TiMoGe (Pnma), +2% uniaxial strain along [010]
functional: rev-vdW-DF2
density of electronic states g(E) within roughly 0.4 eV on either side of the Fermi level: 0.561 states/eV per atom

MgGaSbS (R3m)
functional: LDA
calculated min. direct gap: 0.766 eV

Ta-Ir-Rh compound Ta$_6$IrRh (Pm-3, no. 200)
functional: MACE-MPA-0 (machine-learned potential)
lowest ω$_{opt}$(Γ) (< 0 if imaginary): 82.77 cm-1

Na$_2$HI (P4/mmm, no. 123)
functional: MS0
electron effective mass: 0.44 m_0